DFT results

We ran optB86b-vdW on Zr6WSb2 in P-62m and found that its calculated E_gap is 0.00 eV.